Computed values

Task: estimate the GGA-PBEsol result for a (110)-oriented Hf3Te surface [I-4] (7.9 Å film).
Answer: surface energy σ 1.27 J/m^2